Simulation summary

Calculations on hexagonal CoAl (#194) (lattice fixed to that of CoCu) with DFT (PBE) yield a Drude plasma energy (along c) of 7.825 eV, a resistivity times mean free path, ρλ (mean over directions) of 6.723 10⁻¹⁶ Ω m², a resistivity times mean free path, ρλ (in the basal plane) of 10.18 10⁻¹⁶ Ω m² and a resistivity times mean free path, ρλ (along c) of 4.003 10⁻¹⁶ Ω m². With DFT (PBE), we obtain for trigonal SrAl<sub>2</sub>Ga<sub>2</sub> (#164) (remark: doubtful) a Drude plasma energy (along c) of 3.453 eV and a resistivity times mean free path, ρλ (along c) of 29.43 10⁻¹⁶ Ω m². Calculations on trigonal Cu<sub>2</sub>PtNi (#156) with DFT (PBE) (remark: doubtful) yield a Drude plasma energy (along c) of 4.697 eV. Calculations on hexagonal Co<sub>3</sub>Pd (#187) with DFT (PBE) yield a Drude plasma energy (along c) of 5.315 eV, a resistivity times mean free path, ρλ (mean over directions) of 7.400 10⁻¹⁶ Ω m², a resistivity times mean free path, ρλ (in the basal plane) of 6.964 10⁻¹⁶ Ω m² and a resistivity times mean free path, ρλ (along c) of 8.459 10⁻¹⁶ Ω m². Calculations on hexagonal Ni<sub>3</sub>Pt (#187) with DFT (PBE) yield a Drude plasma energy (along c) of 5.394 eV, a resistivity times mean free path, ρλ (mean over directions) of 5.289 10⁻¹⁶ Ω m², a resistivity times mean free path, ρλ (in the basal plane) of 5.303 10⁻¹⁶ Ω m² and a resistivity times mean free path, ρλ (along c) of 5.260 10⁻¹⁶ Ω m². Calculations on hexagonal IrCo<sub>2</sub>Ni (#187) (lattice fixed to that of FeCo<sub>2</sub>Ni) with DFT (PBEsol) yield a Drude plasma energy (along c) of 5.097 eV, a resistivity times mean free path, ρλ (mean over directions) of 5.284 10⁻¹⁶ Ω m², a resistivity times mean free path, ρλ (in the basal plane) of 4.843 10⁻¹⁶ Ω m² and a resistivity times mean free path, ρλ (along c) of 6.460 10⁻¹⁶ Ω m². Calculations on tetragonal CoS (#129) with PBE+D3(BJ) yield a Drude plasma energy (along c) of 1.653 eV, a resistivity times mean free path, ρλ (mean over directions) of 11.01 10⁻¹⁶ Ω m², a resistivity times mean free path, ρλ (in the basal plane) of 7.802 10⁻¹⁶ Ω m² and a resistivity times mean free path, ρλ (along c) of 62.32 10⁻¹⁶ Ω m². With DFT (PBE), we obtain for CoAgAl (P3m1) a Drude plasma energy (along c) of 5.493 eV, a resistivity times mean free path, ρλ (mean over directions) of 10.93 10⁻¹⁶ Ω m² and a resistivity times mean free path, ρλ (along c) of 11.85 10⁻¹⁶ Ω m². Calculations on tetragonal MnAl (#123) with DFT (PBEsol) yield a Drude plasma energy (along c) of 6.587 eV, a resistivity times mean free path, ρλ (mean over directions) of 9.743 10⁻¹⁶ Ω m², a resistivity times mean free path, ρλ (in the basal plane) of 11.67 10⁻¹⁶ Ω m² and a resistivity times mean free path, ρλ (along c) of 7.324 10⁻¹⁶ Ω m². Calculations on rhombohedral VSe<sub>2</sub> (#166) with PBE+D3(BJ) (remark: doubtful) yield a Drude plasma energy (along c) of 1.309 eV. With DFT (PBEsol), we obtain for rhombohedral CoPt<sub>2</sub>Al (#160) (lattice fixed to that of CoPt<sub>2</sub>Ni) a Drude plasma energy (along c) of 3.680 eV, a resistivity times mean free path, ρλ (mean over directions) of 8.063 10⁻¹⁶ Ω m², a resistivity times mean free path, ρλ (in the basal plane) of 6.232 10⁻¹⁶ Ω m² and a resistivity times mean free path, ρλ (along c) of 19.55 10⁻¹⁶ Ω m². With DFT (PBE), we obtain for trigonal PtCoAl (#156) a Drude plasma energy (along c) of 3.204 eV, a resistivity times mean free path, ρλ (mean over directions) of 9.616 10⁻¹⁶ Ω m² and a resistivity times mean free path, ρλ (in the basal plane) of 7.479 10⁻¹⁶ Ω m². With DFT (PBE), we obtain for rhombohedral TiCoAl<sub>2</sub> (#160) (remark: doubtful) a Drude plasma energy (along c) of 3.151 eV. Calculations on tetragonal CuTaCo<sub>2</sub> (#123) (lattice fixed to that of TiTaCo<sub>2</sub>) with DFT (PBE) (remark: doubtful) yield a Drude plasma energy (along c) of 4.957 eV. Calculations on tetragonal PdMn (#123) with DFT (PBEsol) (remark: not the ground state) yield a Drude plasma energy (along c) of 7.154 eV, a resistivity times mean free path, ρλ (mean over directions) of 10.34 10⁻¹⁶ Ω m², a resistivity times mean free path, ρλ (in the basal plane) of 13.43 10⁻¹⁶ Ω m² and a resistivity times mean free path, ρλ (along c) of 7.080 10⁻¹⁶ Ω m². Calculations on tetragonal NiMo<sub>2</sub> (#139) with DFT (PBEsol) (remark: doubtful) yield a Drude plasma energy (along c) of 4.488 eV and a resistivity times mean free path, ρλ (along c) of 6.780 10⁻¹⁶ Ω m².